DFT results

With r2SCAN on r2SCAN+rVV10 geometries, we obtain for an N atom (in C9H17HfN2; bonded to 2 C and Hf, and to Al of the surface; one of 2 alike) of reacted HfCp(NMe2)3 (split into C9H17HfN2 (on Al and N) and C2H6N (on Al)) on clean (10-10) surface of AlN (areal coverage of 0.59 per square nanometer) (remark: other products may be lower) a Bader charge of N (ground state) of -1.44 e, a Bader charge of N (with the core hole, counting its charge) of -1.28 e, an adsorbate's gain of Bader electrons with the core hole (which overstates the charge transfer) of 0.22 and a range of the initial-state N 1s shifts over the like atoms (highest less lowest) of 0.05 eV.
Calculations on a fluorine substitutional on nitrogen paired with a zinc substitutional on gallium in wurtzite GaN (charge state +1) with r2SCAN meta-GGA yield a Bader charge of N (mean over 3 atoms 2.5 Å from the defect's centre) of -1.59 e, a Bader charge of Ga (mean over 3 atoms 2.7 Å from the defect's centre) of 1.63 e, a Bader charge of N (mean over 3 atoms 3.3 Å from the defect's centre) of -1.60 e, a Bader charge of Ga (mean over 2 atoms 3.8 Å from the defect's centre) of 1.62 e, a Bader charge of N (mean over 2 atoms 3.8 Å from the defect's centre) of -1.61 e and a Bader charge of Ga (mean over 2 atoms 4.0 Å from the defect's centre) of 1.61 e.
Calculations on an N atom (bonded to 2 C and Si, and to Si of the surface; N-C 1.49 to 1.51 Å, N-Si 2.13 Å, N-surface Si 1.81 Å) of intact adsorbed SiH2(NEt2)2 on bare (0001) face of beta-Si3N4 (areal coverage of 0.67 per square nanometer) with r2SCAN on r2SCAN+rVV10 geometries (remark: the surface is metastable, as it has a lower form; partly dissociated, with a bond stretched by over 18%; at best metastable, as a reacted form is lower) yield a Bader charge of N (ground state) of -1.58 e, a Bader charge of N (with the core hole, counting its charge) of -1.36 e and an adsorbate's gain of Bader electrons with the core hole (which overstates the charge transfer) of 0.20.